DFT results

Formula; System; Method; Remark; Result
SiO2 (amorphous, ordinary density, from bond switching); reaction Si-O + H2O → Si-OH + H-O of one molecule with one Si-O bond, one site chosen for a low-lying TS, d(Si–O) = 1.63 Å, ∠Si–O–Si = 130°, 4 O on the attacked Si, 2 Si on the leaving O; r2SCAN+rVV10; "this method missed its lab check on reaction energies; the glass is a bond-switching model"; reaction energy relative to the gas-phase molecule and the pristine glass (negative = exothermic) -0.47 eV
low-density amorphous InGaZnO4 (5.24 g/cm³); "Zn atom (with a share of the trapped electrons; neighbours O at 1.94 and 2.07 Å; nearest metal Ga at 2.51 Å; 1.57 Å from the defect) at an O vacancy (charge 0; the missing O was bonded to 1 In, 1 Ga and 1 Zn; nearest metals Zn at 1.6 Å, Ga at 1.8 Å, In at 2.5 Å, Zn at 2.6 Å and In at 3.1 Å)"; HSE06 ΔSCF on r2SCAN geometries; "not checked against measurements; a learned potential made the glass"; XPS chemical shift ΔE_b of the Zn 2p level relative to its mean in the defect-free film 0.33 eV
isolated slab with 8 metal-atom layers built from bulk ferroelectric Pca21 HfO2 in the (011) orientation; polar axis along c, under +3% biaxial strain, clean surfaces labeled by the as-cut polarization; r2SCAN+rVV10; "not checked against measurements; the film left that phase as it relaxed, and what it became depends on the search"; "slab excess energy over the equally strained bulk, divided by the combined area of both faces 1.791 J m⁻²; total energy referenced to the zero-strain bulk monoclinic phase (space group P21/c) 664.6 meV per cation; ΔE_vac (P+ surface minus P− surface) 0.00 eV"
Zr at the Σ7 symmetric tilt grain boundary of bcc Mo with boundary plane (321) and tilt axis [-111]; areal solute density 1/0.93 nm⁻²; r2SCAN; only its sign was checked against measurements; "Rice-Wang embrittlement energy per solute atom, signed negative for embrittlers and positive for cohesion enhancers, solute not redistributed after cleavage 0.01 eV; ΔW_sep (solute at its as-cleaved surface site) 0.00 J m⁻²"
bare Ru(0001) surface; "H2 adsorbed on a full inhibitor layer of methanesulfonic acid (bound by MeSO3H → CH3SO3* + ½ H2; 5.7 per nm²), supercell area of 1.57 nm²"; r2SCAN+rVV10; the reference surface relaxed to a lower form; "supercell dipole moment change due to adsorption, positive when the positive end points to the vacuum 0.07 e Å; work-function shift on adsorption -0.09 eV; ZPE correction to the adsorption energy 0.13 eV; ΔS_ads (harmonic, 250 °C, 1 bar) -112 J/(mol K)"